Within r2SCAN, FeNiZn2 (space group P4/mmm) is found to have a width of the hyperbolic frequency range of 0.00 eV and a mean ε2 over 800–2500 nm (interband only, no Drude term) of 28.

Hf3IrZn2 (space group P-3m1) was studied in r2SCAN, where its width of the hyperbolic frequency range equals 0.00 eV and its mean ε2 over 800–2500 nm (interband only, no Drude term) equals 36.

Within r2SCAN, Mg2Rh3Sn (space group P-3m1) is found to have a width of the hyperbolic frequency range of 0.00 eV and a mean ε2 over 800–2500 nm (interband only, no Drude term) of 28.

Within r2SCAN, Ca2In6Ga (space group Cmmm) is found to have a width of the hyperbolic frequency range of 0.00 eV and a mean ε2 over 800–2500 nm (interband only, no Drude term) of 55.

Within r2SCAN, Ni4RhZn5 (space group P4/mmm) is found to have a width of the hyperbolic frequency range of 0.00 eV and a mean ε2 over 800–2500 nm (interband only, no Drude term) of 33.

Within r2SCAN, Ca4SiAs (space group P4/mmm) is found to have a width of the hyperbolic frequency range of 0.00 eV and a mean ε2 over 800–2500 nm (interband only, no Drude term) of 0.33.

Within r2SCAN, ScMg2Zr2 (space group I4/mmm) is found to have a width of the hyperbolic frequency range of 0.00 eV and a mean ε2 over 800–2500 nm (interband only, no Drude term) of 39.

Within r2SCAN, NdPd2Ge2 (space group I4/mmm) is found to have a width of the hyperbolic frequency range of 0.00 eV and a mean ε2 over 800–2500 nm (interband only, no Drude term) of 24.

Within r2SCAN, Pd2ZnAl3 (space group P4/mmm) is found to have a width of the hyperbolic frequency range of 0.00 eV and a mean ε2 over 800–2500 nm (interband only, no Drude term) of 50.

Within r2SCAN, YPtAl4 (space group Cmcm) is found to have a width of the hyperbolic frequency range of 0.00 eV and a mean ε2 over 800–2500 nm (interband only, no Drude term) of 34.

Y2Pd6As3 (space group P-62m) was studied in r2SCAN, where its width of the hyperbolic frequency range equals 0.00 eV and its mean ε2 over 800–2500 nm (interband only, no Drude term) equals 37.

Ca5MgCu (space group P4/mmm) was studied in r2SCAN, where its width of the hyperbolic frequency range equals 0.00 eV and its mean ε2 over 800–2500 nm (interband only, no Drude term) equals 31.

La2Pd3PtGa4 (space group P-4m2) was studied in r2SCAN, where its width of the hyperbolic frequency range equals 0.00 eV and its mean ε2 over 800–2500 nm (interband only, no Drude term) equals 41.

Mg6InGa5 (space group Immm) was studied in r2SCAN, where its width of the hyperbolic frequency range equals 0.05 eV and its mean ε2 over 800–2500 nm (interband only, no Drude term) equals 22.

Within r2SCAN, Ca5Al9 (space group R-3m) is found to have a width of the hyperbolic frequency range of 0.00 eV and a mean ε2 over 800–2500 nm (interband only, no Drude term) of 38.

Within r2SCAN+rVV10, Cs3AuPo (space group P6_3/m) is found to have a width of the hyperbolic frequency range of 1.01 eV and a mean ε2 over 800–2500 nm (interband only, no Drude term) of 0.38.

Zr2RhSi (space group Amm2) was studied in r2SCAN, where its width of the hyperbolic frequency range equals 0.00 eV and its mean ε2 over 800–2500 nm (interband only, no Drude term) equals 37.

Ba4AsI2Cl (space group P2/m) was studied in r2SCAN+rVV10, where its width of the hyperbolic frequency range equals 0.00 eV and its mean ε2 over 800–2500 nm (interband only, no Drude term) equals 4.1.

Within r2SCAN, Cu8Al2Ge (space group C2/m) is found to have a width of the hyperbolic frequency range of 0.00 eV and a mean ε2 over 800–2500 nm (interband only, no Drude term) of 32.

Ca3Pd (space group Cmcm) was studied in r2SCAN, where its width of the hyperbolic frequency range equals 0.00 eV and its mean ε2 over 800–2500 nm (interband only, no Drude term) equals 35.

Within r2SCAN, SrCa5Au6 (space group Cmmm) is found to have a width of the hyperbolic frequency range of 0.00 eV and a mean ε2 over 800–2500 nm (interband only, no Drude term) of 4.6.

LaIrGeP (space group P4/nmm) was studied in r2SCAN, where its width of the hyperbolic frequency range equals 0.00 eV and its mean ε2 over 800–2500 nm (interband only, no Drude term) equals 5.1.

Within r2SCAN, Fe2Co5Ir (space group I4/mmm) is found to have a width of the hyperbolic frequency range of 0.00 eV and a mean ε2 over 800–2500 nm (interband only, no Drude term) of 45.

Y8C3OS4 (space group R-3m) was studied in r2SCAN, where its width of the hyperbolic frequency range equals 0.00 eV and its mean ε2 over 800–2500 nm (interband only, no Drude term) equals 1.2.